First-principles data

LiNd₂Si₂ (lithium neodymium silicide) in P4/mbm | r2SCAN meta-GGA | DOS at the Fermi level: 0.48 per eV per atom
Zr-Co-Al compound Zr₄CoAl in P4/mcc | r2SCAN meta-GGA | DOS at the Fermi level: 1.10 per eV per atom